First-principles data

Li2SnF6 (space group P-31m, no. 162)
functional: DFT-r2SCAN
shear modulus μ: 42 GPa
elastic modulus: 105 GPa

CoCuSi4 (space group R-3m, no. 166)
functional: DFT-r2SCAN
volume per atom: 13.3 Å3/atom

Tl2PbCr2O8 (space group R-3m, no. 166)
functional: r2SCAN+rVV10
formation enthalpy: -1.69 eV per atom

TaRe2B (space group I-4, no. 82)
functional: DFT-r2SCAN
mass per unit volume: 17.75 g/cm^3
decomposition energy ΔE_d (compound minus competing phases): 202 meV per atom
cohesive energy per atom: 7.59 eV per atom
N(E_F): 0.56 per eV per atom